Calculations on one P atom on free-standing monolayer h-BN with a single B vacancy (where it lands) with r2SCAN+rVV10 yield a distance from the sheet's mid-plane of 0.95 Å, a Bader charge of P of 2.09 e, a magnetic moment in the PAW sphere of P of 0.00 μB, a shortest distance from the guest P to the sheet's N of 1.71 Å, a largest displacement of an atom of the sheet of 0.72 Å and a net spin moment of 0.00 μB. With r2SCAN+rVV10, we obtain for benzene adsorbed on bare C54-TiSi2(001) (coverage 0.64 per nm², intact) (remark: the thin slab distorts; the surface is metastable, as it has a lower form) a deformation energy of the surface of 0.04 eV, a deformation energy of the adsorbate of 0.01 eV, an interaction energy of the deformed adsorbate and surface of -0.80 eV and a nonlocal dispersion term of the adsorption energy of -0.38 eV. Calculations on the reaction GaCl(g) → GaCl* (adsorption of a growth species) on H-covered InN(0001) (H on three top atoms in four, 1.30 nm² cell) with rev-vdW-DF2//r2SCAN+rVV10 (remark: not checked against measurements) yield an adsorption energy (negative if bound) of -1.11 eV. With optB88-vdW//PBE0-D3(BJ), we obtain for the gas-phase reaction Ni(Me-amd)2 → Ni(CH3NCNCH3)(Me-amd) + CH3 (Me-amd: N,N'-dimethylacetamidinate) (remark: not checked against measurements) a reaction enthalpy at 298 K of 319.3 kJ/mol. Calculations on grain boundary diffusion of O in bcc Mo along the Σ5(210)[001] symmetric tilt boundary with GGA-PBEsol (remark: the same calculation in r2SCAN missed its lab check) yield an energy of the substitutional O above the most stable state of O there of 0.46 eV and an energy of the interstitial O above the most stable state of O there of 0.00 eV. Calculations on interstitial N in diamond cubic Si (Fd-3m) (net spin 1 μB at charge 0 and 0 μB at charge -1, in a metastable form at charge -1) with HISS yield a mass-weighted displacement ΔQ between the charge states (0/-1) of 2.56 amu^½ Å and a largest displacement of an atom between the charge states (0/-1) of 0.30 Å. With r2SCAN-D4//ωB97X-D3(BJ), we obtain for the gas-phase dissociative ionization e⁻ + InH2(NEtMe) → InH2 + NEtMe⁺ (rearranged) + 2 e⁻ (remark: not checked against measurements) a thermochemical threshold energy at 0 K of 7.80 eV. With r²SCAN, we obtain for Ti substituting for Al at the Σ3 (111)[1-10] symmetric tilt grain boundary in CsCl-type RhAl (substituting on the most open Al site, one solute atom per 0.61 nm²) (remark: not checked against measurements) a segregation energy from a substitutional site in bulk RhAl (negative if bound) of 0.26 eV. With r2SCAN+rVV10, we obtain for a free-standing (100) film of 10 cation layers cut from α-PbO2-type (Pbcn) SnO2 (indexed on a 4.7 × 5.7 × 5.2 Å cell, bare) (remark: not checked against measurements) a spacing between cation layers 1 and 2 (counted from the surface, mean of both faces) of 2.342 Å, a spacing between cation layers 2 and 3 (counted from the surface, mean of both faces) of 2.360 Å, a spacing between cation layers 3 and 4 (counted from the surface, mean of both faces) of 2.367 Å, a spacing between cation layers 4 and 5 (counted from the surface, mean of both faces) of 2.367 Å and a spacing between cation layers 5 and 6 (counted from the surface, mean of both faces) of 2.368 Å. With rev-vdW-DF2, we obtain for the reaction SiCl* → Cl* + Si* on Mo/Si-terminated tetragonal MoSi2(110) (remark: not checked against measurements) a reaction energy (each species adsorbed separately) of -0.42 eV. Calculations on the reaction Si-CH3 + CH3OH → Si-OCH3 + CH4 of one molecule with one Si-CH3 bond in a-SiCN:H with 39 at.% H (modeled as Si₃₆N₂₂C₂₈H₅₄) (at one 1.87 Å bond picked as typical, with the attacked Si bonded to 1 H and 3 C, and the leaving C to 3 H and 1 Si at angles of 105°, 113° and 114° to the bond, with the molecule beside it, before it reacts) with r2SCAN+rVV10 (remark: the glass is a bond-switching model) yield a distance from the attacked Si to the leaving C of 1.87 Å, a distance from the attacked Si to the molecule's O of 5.49 Å, a distance from the molecule's O to the transferred H of 0.98 Å and a distance from the leaving C to the transferred H of 5.02 Å. With TASK on r2SCAN geometries, we obtain for the 3C polytype of SiC (F-43m) with gallium substituting for 3.12% of the carbon at a dopant density of 1.5×10²¹ cm⁻³ (periodic array of neutral dopants, at the undoped r2SCAN lattice, no spin-orbit coupling) (remark: not checked against measurements; the valence band edge is ill-defined) a calculated mean energy of the second-lowest minority-spin impurity band in the gap (above the valence band edge) of 1.21 eV, a calculated bottom of the second-lowest minority-spin impurity band in the gap (above the valence band edge) of 1.08 eV, a calculated top of the second-lowest minority-spin impurity band in the gap (above the valence band edge) of 1.40 eV, a filling of the second-lowest minority-spin impurity band in the gap of 52 %, a share on Ga of the second-lowest minority-spin impurity band in the gap of 30 % and a share on Ga's neighbors of the second-lowest minority-spin impurity band in the gap of 24 %. With ωB97M-V//ωB97X-D3(BJ), we obtain for loss of OH from gas-phase MoF(OH)⁺ to form MoF⁺ (remark: not checked against measurements) a dissociation energy at 0 K of 4.17 eV. With r²SCAN, we obtain for Li on In's site in bixbyite In2O3 (Ia-3) (charge -2, C2 symmetry, atom: the defect's Li, with 6 O as neighbours) an on-site force constant (stiffest axis, with all other atoms held) of 2.58 eV/Å², an on-site force constant (middle axis, with all other atoms held) of 2.47 eV/Å² and an on-site force constant (softest axis, with all other atoms held) of 1.47 eV/Å². Calculations on the reaction C4H11O3Si* + H* → C4H10 + H2O3Si* at a full inhibitor layer of butyltrihydroxysilane (bound by Si(nBu)(OH)3 → SiC4H11O3* + H*; 2.8 per nm²) on methylated a-SiO₂ representing SiOCH, with surface densities of 2.8 nm⁻² for Si-CH₃ and 1.4 nm⁻² for OH (1.45 nm² cell) with transition-state theory on HSE06-D3(BJ)//r2SCAN+rVV10 (remark: r2SCAN+rVV10 missed its lab check on layers' densities and losses; one patch of a glass that a learned potential made; the slab may have a lower form) yield a Arrhenius activation energy of the forward reaction (250 °C) of 2.56 eV, a log10 of the rate constant of the forward reaction in s⁻¹ (250 °C) of -11.9 and a log10 of the reverse rate constant in s⁻¹ (250 °C) of -21.3. With r²SCAN, we obtain for a Zn atom (bonded to 4 O; to 5 O without the defect; 3.51 Å from the defect) at an O vacancy (charge +2; the missing O was bonded to 1 In, 1 Ga and 1 Zn; nearest metals In at 2.3 Å, Zn at 2.5 Å, Ga at 2.7 Å, In at 3.4 Å and In at 3.5 Å) in amorphous In-Ga-Zn-O (In:Ga:Zn = 1:1:4) (remark: not checked against measurements; a learned potential made the glass; without the cell's charged background, about 0.2 eV higher per unit of positive charge; with the core hole its sign may differ) an initial-state Zn 1s binding-energy shift (relative to its element's mean in the defect-free film) of 0.08 eV and an initial-state Zn 1s binding-energy shift (relative to the same atom without the defect) of 0.25 eV. Calculations on an O atom (bonded to 2 In, 1 Ga and 1 Zn; to 1 In, 1 Ga and 1 Zn without the defect; 3.89 Å from the defect) at an O vacancy (charge +2; the missing O was bonded to 2 Ga and 1 Zn; nearest metals Ga at 2.1 Å, Zn at 2.2 Å, Ga at 2.6 Å, Zn at 3.0 Å and In at 3.2 Å) in InGaZnO₄ in the amorphous state with LAK on r2SCAN geometries (remark: such values missed their lab check; a learned potential made the glass) yield a quadrupole coupling C_Q of ¹⁷O of -3.51 MHz. With ωB97X-D3(BJ), we obtain for gaseous AlMe(OiPr) (name: isopropoxo(methyl)aluminium) a zero-point energy of 3.649 eV. With RPBE ΔSCF on r2SCAN+rVV10 geometries, we obtain for an I atom (in I3Si; bonded to Si; one of 3 alike) of reacted SiI4 (split into I3Si (on Ru) and I (on Ru)) on H/Ru(0001) (1 ML, fcc hollow) (coverage 0.99 per nm²) (remark: its lab check passed, but had no case like this; other products may be lower) a core-level I 3d5/2 binding energy (from the Fermi level, calibrated to one measured line) of 619.26 eV. Calculations on a lone W adatom at a step of Cu(100) whose edge runs along a close-packed row with r2SCAN+rVV10 (remark: the adatom is metastable, as it's lower once it enters or rearranges the surface; functionals disagree on its spin) yield an energy at the step's foot relative to the terrace of -0.766 eV. With optB86b-vdW, we obtain for AP-stacked bilayer ZrSe₂ along the sliding path from AbC AcB to AbC BaC (under a vertical pressure of 1 GPa, sites lettered from the bottom, anions in capitals) (remark: not checked against measurements; sensitive to the choice of valence shells) a sliding barrier of 19.03 meV per unit cell, a sliding barrier per area of 1.552 meV/Å² and a peak interlayer shear stress of 358 MPa. Calculations on C₂H₅(a) → CH₃CH(a) + H(a) on TiN(100)-N/Ti with RPBE//rev-vdW-DF2 (remark: not checked against measurements) yield a reaction energy (each species adsorbed separately) of 1.66 eV. Calculations on CHNH* on Pt(111) with rev-vdW-DF2 (remark: this method missed its lab check) yield a formation energy (against CH4(g), NH3(g) and H2(g)) of 1.11 eV. Calculations on the mean line of the regular N atoms inside the GaN in a stack of Al₂O₃/GaN(0001) interface with PBEsol on HSE06 geometries (remark: one small model of the interface; the glass has partly ordered) yield a standard deviation over atoms of the initial-state N 1s shift of 0.04 eV. With RPBE, we obtain for GeTe (R3m) (polar rhombohedral structure, in tension along [0001], other stresses relaxed) (remark: not checked against measurements; the functionals may not fail in the same way) an engineering tensile strain at the peak stress of 8.8 %. Calculations on Al on Si's site in β-Si3N4 (P63/m) (charge 0, spin 1/2, about Cs symmetry, nucleus: Si with 4 N at 1.72 to 1.74 Å, 4.31 Å from the atom with the most spin, mean of 2 alike) with r2SCAN on HSE06 geometries yield a net spin on the atom (in its Voronoi cell) of -0.001 electrons. Calculations on polar orthorhombic (Pca21) Hf0.5Zr0.5O2 with W on 6.25% of the cation sites and compensating vacancies on 3.12% of the cation sites (stress-free, one quasi-random Zr15Hf14W2O64 cell, lowest unconstrained path found for polarization reversal in 32 formula units) with r²SCAN (remark: not checked against measurements) yield a switching barrier of 31.9 meV per formula unit. With r2SCAN-D4//ωB97X-D3(BJ), we obtain for the gas-phase dissociative electron attachment e⁻ + Zn(Me-amd) → Zn + Me-amd⁻ (Me-amd: N,N'-dimethylacetamidinato) (remark: not checked against measurements) a thermochemical threshold energy at 0 K of -0.33 eV. Calculations on an O atom (bonded to 2 In and 1 Ga; 3.09 Å from the defect) at an O vacancy (charge +2; the missing O was bonded to 2 In and 1 Ga; nearest metals In at 2.2 Å, In at 2.4 Å, Ga at 2.8 Å, Ga at 3.1 Å and Ga at 3.4 Å) in a-In-Ga-O (cation ratio In:Ga = 1:1) with r²SCAN (remark: not checked against measurements; a learned potential made the glass; includes a lasting rearrangement of the glass; without the cell's charged background, about 0.2 eV higher per unit of positive charge; with the core hole its sign may differ) yield an initial-state O 1s binding-energy shift (relative to its element's mean in the defect-free film) of 0.10 eV and an initial-state O 1s binding-energy shift (relative to the same atom without the defect) of 0.40 eV. With harmonic transition-state theory on RPBE//rev-vdW-DF2, we obtain for the reaction Al(CH3CH(CH2)CH3)2(EtCp)* → Al(CH3CH(CH2)CH3)2* + (EtCp)* on Al/Ir-terminated IrAl(110) (remark: no saddle was found on the path) a log10 of the forward rate constant in s⁻¹ (200 °C) of 13.0, a log10 of the forward rate constant in s⁻¹ (300 °C) of 13.1, a log10 of the forward rate constant in s⁻¹ (400 °C) of 13.1, a log10 of the backward rate constant in s⁻¹ (300 °C, per site at unit coverages) of 7.4 and a log10 of the reaction probability per collision from the gas (300 °C) of -4.1. With ωB97M(2)//PBE0-D3(BJ), we obtain for the gas-phase reaction Si(OMe)3(OPh) → Si(OMe)3 + OPh (remark: not checked against measurements) a bond dissociation enthalpy at 298 K of 450.5 kJ/mol. Calculations on gaseous CFCl2⁺ (singlet, cation of: dichlorofluoromethyl radical) with ωB97X-D3(BJ) yield a Hirshfeld charge on the C atom of 0.27 e, a Hirshfeld charge on the F atom of 0.09 e and a Hirshfeld charge on each Cl atom of 0.32 e.